process CH3C(O)OOH + GeH(GeH3)2(SiH3) → CH3COOH + Ge(OH)(GeH3)2(SiH3) in the aqueous phase, un-ionized molecules at 1 M in pure water, without explicit solvation | r2SCAN-D4/SMD//B3LYP-D4 (remark: checked against only a few measurements) | Gibbs free energy of reaction at 25 °C -336.8 kJ mol⁻¹
process Si(CH3)3(OSiF3) + H2O → Si(OH)(CH3)3 + SiF3(OH) in the aqueous phase, un-ionized molecules at 1 M in pure water, without explicit solvation | ωB97M-V/C-PCM//B3LYP-D4 (remark: checked against only a few measurements) | Gibbs free energy of reaction at 25 °C 12.1 kJ mol⁻¹
process H2O2 + GaCl2(NH2)(H2O) → GaCl2(ONH2)(H2O) + H2O in the aqueous phase, un-ionized molecules at 1 M in pure water, without explicit solvation | LC-ωPBE-D3(BJ)/SMD//B3LYP-D4 (remark: checked against only a few measurements) | Gibbs free energy of reaction at 25 °C -77.8 kJ mol⁻¹
process HF + GeH(GeH3)(SiH3)2 → GeHF(SiH3)2 + GeH4 in the aqueous phase, un-ionized molecules at 1 M in pure water, without explicit solvation | ωB97M-V/C-PCM//B3LYP-D4 (remark: checked against only a few measurements) | Gibbs free energy of reaction at 25 °C -10.7 kJ mol⁻¹
process CH3C(O)OOH + SiF(OH)2(SiH3) → CH3COOH + SiF(OH)2(OSiH3) in the aqueous phase, un-ionized molecules at 1 M in pure water, without explicit solvation | DLPNO-CCSD(T)/CBS//B3LYP-D4 plus ωB97M-V/SMD solvation (remark: checked against only a few measurements) | Gibbs free energy of reaction at 25 °C -556.6 kJ mol⁻¹
aqueous reaction H2O + Al(OH)2(OAl(OH)2(H2O))(H2O) → Al(OH)3(H2O) + Al(OH)3(H2O), un-ionized molecules at 1 M in pure water, without explicit solvation | DLPNO-CCSD(T)/CBS//B3LYP-D4 plus ωB97M-V/SMD solvation (remark: checked against only a few measurements) | Gibbs free energy of reaction at 25 °C 34.5 kJ mol⁻¹
H3PO4 + Ge(OH)3(OGeH3) → P(O)(OH)2(OGe(OH)3) + GeH3(OH) in water, un-ionized molecules at 1 M in pure water, without explicit solvation | PBE0-D3(BJ)/SMD//B3LYP-D4 (remark: checked against only a few measurements) | Gibbs free energy of reaction at 25 °C 3.7 kJ mol⁻¹
reaction in water with HF and Ti(OH)3(OTi(OH)3) as reactants and TiF(OH)3 and Ti(OH)4 as products, un-ionized molecules at 1 M in pure water, without explicit solvation | PBE0-D3(BJ)/SMD//B3LYP-D4 (remark: checked against only a few measurements; the continuum hydrates HF too weakly) | Gibbs free energy of reaction at 25 °C -33.2 kJ mol⁻¹
the aqueous reaction Si(NH2)3(NHSiH3) + H2O2 → SiH3(NH2) + Si(NH2)3(OOH), undissociated molecules at 1 mol/L in pure water, no explicit solvent | PBE0-D3(BJ)/SMD//B3LYP-D4 (remark: checked against only a few measurements) | Gibbs free energy of reaction at 25 °C -21.9 kJ mol⁻¹
reaction producing Sn(OH)4 plus ZnCl(OH)(H2O)2 from Zn(OH)(OSn(OH)3)(H2O)2 and HCl in aqueous medium, un-ionized molecules at 1 M in pure water, without explicit solvation | r2SCAN-D4/SMD//B3LYP-D4 (remark: checked against only a few measurements) | Gibbs free energy of reaction at 25 °C -101.2 kJ mol⁻¹
the aqueous reaction SiH3F + H2O2 → H2O + SiH2F(OH), undissociated molecules at 1 mol/L in pure water, no explicit solvent | LC-ωPBE-D3(BJ)/SMD//B3LYP-D4 (remark: checked against only a few measurements) | Gibbs free energy of reaction at 25 °C -443.3 kJ mol⁻¹
the aqueous reaction Si(CH3)3(NHSi(NH2)3) + HF → Si(CH3)3(NH2) + SiF(NH2)3, undissociated molecules at 1 mol/L in pure water, no explicit solvent | ωB97M-V/C-PCM//B3LYP-D4 (remark: checked against only a few measurements) | Gibbs free energy of reaction at 25 °C -90.5 kJ mol⁻¹
process HCl + Ge(OH)2(OGeH3)2 → GeH3(OH) + GeCl(OH)2(OGeH3) in the aqueous phase, un-ionized molecules at 1 M in pure water, without explicit solvation | ωB97M-V/C-PCM//B3LYP-D4 (remark: checked against only a few measurements) | Gibbs free energy of reaction at 25 °C -25.7 kJ mol⁻¹
process H2O + SiH(OH)(GeH3)(SiH3) → Si(OH)2(GeH3)(SiH3) + H2 in the aqueous phase, un-ionized molecules at 1 M in pure water, without explicit solvation | ωB97M-V/SMD//B3LYP-D4 (remark: checked against only a few measurements) | Gibbs free energy of reaction at 25 °C -75.5 kJ mol⁻¹ | ΔE_rxn (electronic) -62.4 kJ mol⁻¹
aqueous conversion of Si(NH2)(OSiH3)2(NHSiH3) and H3PO4 into SiH3(NH2) and Si(NH2)(OSiH3)2(OP(O)(OH)2), un-ionized molecules at 1 M in pure water, without explicit solvation | r2SCAN-D4/SMD//B3LYP-D4 (remark: checked against only a few measurements) | Gibbs free energy of reaction at 25 °C -45.0 kJ mol⁻¹
aqueous conversion of H3PO4 and Si(OSiH3)3(NHSiH3) into SiH3(NH2) and Si(OSiH3)3(OP(O)(OH)2), un-ionized molecules at 1 M in pure water, without explicit solvation | LC-ωPBE-D3(BJ)/SMD//B3LYP-D4 (remark: checked against only a few measurements) | Gibbs free energy of reaction at 25 °C -26.3 kJ mol⁻¹
process Si(CH3)3(OSiH3) + NH2OH → Si(CH3)3(ONH2) + SiH3(OH) in the aqueous phase, un-ionized molecules at 1 M in pure water, without explicit solvation | DLPNO-CCSD(T)/CBS//B3LYP-D4 plus ωB97M-V/SMD solvation (remark: checked against only a few measurements) | Gibbs free energy of reaction at 25 °C 18.7 kJ mol⁻¹
process H2O2 + In(OH)2(PH2)(H2O) → H2O + In(OH)2(OPH2)(H2O) in the aqueous phase, un-ionized molecules at 1 M in pure water, without explicit solvation | LC-ωPBE-D3(BJ)/SMD//B3LYP-D4 (remark: checked against only a few measurements) | Gibbs free energy of reaction at 25 °C -300.1 kJ mol⁻¹
reaction producing YF(OH)(OOH)(H2O) plus Y(OH)3(H2O) from Y(OH)2(OYF(OH)(H2O))(H2O) and H2O2 in aqueous medium, un-ionized molecules at 1 M in pure water, without explicit solvation | PBE0-D3(BJ)/SMD//B3LYP-D4 (remark: checked against only a few measurements) | Gibbs free energy of reaction at 25 °C 32.5 kJ mol⁻¹
aqueous reaction HF + H6O5Si3 (SMILES O[Si]1(O)O[SiH2]O[SiH2]O1) → SiF(OH)2(OSiH2OSiH2OH), un-ionized molecules at 1 M in pure water, without explicit solvation | PBE0-D3(BJ)/SMD//B3LYP-D4 (remark: checked against only a few measurements; the continuum hydrates HF too weakly) | Gibbs free energy of reaction at 25 °C -22.1 kJ mol⁻¹
aqueous reaction H8N4Si2 (SMILES N[Si]1(N)N[SiH2]N1) + H3PO4 → Si(NH2)2(NHSiH2NH2)(OP(O)(OH)2), un-ionized molecules at 1 M in pure water, without explicit solvation | ωB97M-V/SMD//B3LYP-D4 (remark: checked against only a few measurements) | Gibbs free energy of reaction at 25 °C -126.9 kJ mol⁻¹ | ΔE_rxn (electronic) -188.1 kJ mol⁻¹
process CH3C(O)OOH + SiH(GeH3)3 → CH3COOH + SiH(GeH3)2(OGeH3) in the aqueous phase, un-ionized molecules at 1 M in pure water, without explicit solvation | ωB97M-V/SMD//B3LYP-D4 (remark: checked against only a few measurements) | Gibbs free energy of reaction at 25 °C -411.5 kJ mol⁻¹ | ΔE_rxn (electronic) -416.3 kJ mol⁻¹
the aqueous reaction H2O + Hf(OH)3(OHfF(OH)2) → HfF(OH)3 + Hf(OH)4, undissociated molecules at 1 mol/L in pure water, no explicit solvent | PBE0-D3(BJ)/SMD//B3LYP-D4 (remark: checked against only a few measurements) | Gibbs free energy of reaction at 25 °C 5.6 kJ mol⁻¹
process SiH2(CH3)(SiH2OH) + H2O → SiH3(CH3) + SiH2(OH)2 in the aqueous phase, un-ionized molecules at 1 M in pure water, without explicit solvation | r2SCAN-D4/SMD//B3LYP-D4 (remark: checked against only a few measurements) | Gibbs free energy of reaction at 25 °C -115.4 kJ mol⁻¹
process H2O + SiH3(GeH3) → H2 + GeH2(OH)(SiH3) in the aqueous phase, un-ionized molecules at 1 M in pure water, without explicit solvation | LC-ωPBE-D3(BJ)/SMD//B3LYP-D4 (remark: checked against only a few measurements) | Gibbs free energy of reaction at 25 °C 10.1 kJ mol⁻¹
process HCl + Si(OH)4 → H2O + SiCl(OH)3 in the aqueous phase, un-ionized molecules at 1 M in pure water, without explicit solvation | PBE0-D3(BJ)/SMD//B3LYP-D4 (remark: checked against only a few measurements) | Gibbs free energy of reaction at 25 °C 4.7 kJ mol⁻¹
aqueous conversion of Si(NH2)2(NHSiH3)2 and H3PO4 into NH3 and Si(NH2)(NHSiH3)2(OP(O)(OH)2), un-ionized molecules at 1 M in pure water, without explicit solvation | r2SCAN-D4/SMD//B3LYP-D4 (remark: checked against only a few measurements) | Gibbs free energy of reaction at 25 °C -75.0 kJ mol⁻¹
process H2O2 + Si(OH)2(OSiH3)2 → Si(OH)2(OOH)(OSiH3) + SiH3(OH) in the aqueous phase, un-ionized molecules at 1 M in pure water, without explicit solvation | LC-ωPBE-D3(BJ)/SMD//B3LYP-D4 (remark: checked against only a few measurements) | Gibbs free energy of reaction at 25 °C 36.0 kJ mol⁻¹
the aqueous reaction HCl + Si(NH2)3(NHSiH3) → SiH3(NH2) + SiCl(NH2)3, undissociated molecules at 1 mol/L in pure water, no explicit solvent | ωB97M-V/C-PCM//B3LYP-D4 (remark: checked against only a few measurements) | Gibbs free energy of reaction at 25 °C -42.7 kJ mol⁻¹
reaction producing ScFCl(OH)(H2O) plus Sc(OH)3(H2O) from Sc(OH)2(OScF(OH)(H2O))(H2O) and HCl in aqueous medium, un-ionized molecules at 1 M in pure water, without explicit solvation | r2SCAN-D4/SMD//B3LYP-D4 (remark: checked against only a few measurements) | Gibbs free energy of reaction at 25 °C -25.3 kJ mol⁻¹
reaction in water with HF and Si(OH)3(OSiF2(OH)) as reactants and SiF3(OH) and Si(OH)4 as products, un-ionized molecules at 1 M in pure water, without explicit solvation | PBE0-D3(BJ)/SMD//B3LYP-D4 (remark: checked against only a few measurements; the continuum hydrates HF too weakly) | Gibbs free energy of reaction at 25 °C -21.0 kJ mol⁻¹
reaction producing YF2Cl(H2O) plus Y(OH)3(H2O) from Y(OH)2(OYF2(H2O))(H2O) and HCl in aqueous medium, un-ionized molecules at 1 M in pure water, without explicit solvation | LC-ωPBE-D3(BJ)/SMD//B3LYP-D4 (remark: checked against only a few measurements) | Gibbs free energy of reaction at 25 °C -31.6 kJ mol⁻¹